Simulation summary

crystal; theory; bandgap Stark shift [meV]
H|Ge1Si1|H at +0.3% strain with 6×10¹² holes per cm²; VASP (PBE, rigid bands); 30